First-principles data

At the MACE-MPA-0 (machine-learned potential) level, Y6WO12 (R-3) (+2% uniaxial strain along [0001]) shows a total energy per atom referenced to zero strain of 3.229 meV per atom and an applied uniaxial stress (σ > 0 for tension) of 3.598 GPa. According to MACE-MPA-0+D3(BJ) (machine-learned potential), WMoSSe3 (Pm) (+1.6% axial strain in the [010] direction) has a total energy per atom referenced to zero strain of 3.029 meV per atom and an applied uniaxial stress (σ > 0 for tension) of 2.993 GPa. At the revTPSS level, Cu2GaAlO4 (P-3m1) (+0.8% biaxial strain parallel to (0001)) shows a total energy per atom referenced to zero strain of 0.863 meV per atom and a mean in-plane stress σ_∥ (positive = tensile) of 2.438 GPa. At the MACE-MPA-0 (machine-learned potential) level, CoNiGeSi (Pm) (+1% biaxial strain in the (001) plane, other dimensions held) shows a total energy per atom referenced to zero strain of 2.860 meV per atom and a mean in-plane stress σ_∥ (positive = tensile) of 3.547 GPa. According to PET-OMat-S (machine-learned potential), Ca3Mg (Cmcm) (+0.75% axial strain in the [001] direction) has a total energy per atom referenced to zero strain of 0.092 meV per atom and an applied uniaxial stress (σ > 0 for tension) of 0.097 GPa. According to r²SCAN, ilmenite-type ZnSiO3 (R-3) (+3.6% uniaxial strain along [0001]) has a total energy per atom referenced to zero strain of 9.869 meV per atom and an applied uniaxial stress (σ > 0 for tension) of 9.717 GPa. According to GAM, Sc2Te3 (scandium(III) telluride) (Fddd) (+3.6% [100]/[001] shear strain) has a total energy per atom referenced to zero strain of 2.389 meV per atom and a shearing stress (τ) of 0.663 GPa. At the PET-OMAD-S (machine-learned potential) level, Hf3NbCN2 (Imm2) (+0.5% axial strain in the [001] direction) shows a total energy per atom referenced to zero strain of 0.380 meV per atom and an applied uniaxial stress (σ > 0 for tension) of 1.809 GPa. According to r²SCAN, BaCu2O2 (I41/amd) (+3% biaxial strain parallel to (001)) has a total energy per atom referenced to zero strain of 7.015 meV per atom and a mean in-plane stress σ_∥ (positive = tensile) of 2.363 GPa. At the EAM (force field) level, Au8Ag3 (C2/m) (+3% biaxial strain parallel to (001)) shows a total energy per atom referenced to zero strain of 9.666 meV per atom and a mean in-plane stress σ_∥ (positive = tensile) of 2.752 GPa. According to CHGNet 0.3.0 (machine-learned potential), vacancy-ordered double perovskite rubidium hexachloroplatinate (+1% biaxial strain parallel to (001)) has a total energy per atom referenced to zero strain of 0.332 meV per atom and a mean in-plane stress σ_∥ (positive = tensile) of 0.171 GPa. At the GGA-PBEsol level, Chevrel-phase Mo3Te4 (-1.6% biaxial strain parallel to (11-20)) shows a total energy per atom referenced to zero strain of 2.471 meV per atom and a mean in-plane stress σ_∥ (positive = tensile) of -1.080 GPa.